Simulation summary

wurtzite InP (P63mc), interstitial P, in the growth that favours it most by r²SCAN+rVV10 with HSE06 band edges (remark: further charges may be stable) → formation energy in the +3 charge state with the Fermi level at the valence band maximum 1.98 eV, formation energy in the +2 charge state with the Fermi level at the valence band maximum 2.07 eV, formation energy in the +1 charge state with the Fermi level at the valence band maximum 2.08 eV, formation energy in the 0 charge state with the Fermi level at the valence band maximum 2.75 eV, formation energy in the -1 charge state with the Fermi level at the valence band maximum 3.95 eV
alpha-Al2O3 (R-3c), La on Al's site next to Zr on Al's site by hybrid DFT (HSE06) (remark: some electrons of La_Al–Zr_Al(-2) may be the host's own) → binding energy of the complex ((La_Al-Zr_Al)′′ from La_Al^{×} + Zr_Al′ + e⁻, positive = bound) 0.88 eV
cubic yttria, pair made of an Y-site vacancy and a F atom occupying an O lattice site by hybrid DFT (HSE06) (remark: the host may rearrange around F_O–v_Y(+2)) → net spin moment at charge +2 2 μB
chalcopyrite MgSnAs2, Sn-site vacancy by r²SCAN+rVV10 with HSE06 band edges (remark: further charges may be stable) → no. of unpaired electrons for defect charge +2 0.00, no. of unpaired electrons for defect charge +1 1, no. of unpaired electrons for defect charge 0 0.00